- Au(SeO₃)Br [P1̄]: HSE06 with spin-orbit coupling Rashba-like share of the spin pattern at the bottom of the conduction band (HSE06 hybrid functional) 0.00 %, valley splitting Δ_v of the valence band edge at the HSE06 level 0.000 meV, difference between the minimum direct gap and the fundamental gap (HSE06+SOC) 0.13 eV
- wurtzite GaN: HSE06 with spin-orbit coupling Rashba-like share of the spin pattern at the bottom of the conduction band (HSE06 hybrid functional) 0.00 %, valley splitting Δ_v of the valence band edge at the HSE06 level 0.000 meV, difference between the minimum direct gap and the fundamental gap (HSE06+SOC) 0.00 eV